{"formula": "Ni4Ag5Cu", "sg": "P4/mmm", "xc": "EAM (force field)", "remark": "without LO-TO splitting", "highest zone-center phonon frequency [cm⁻¹]": 221}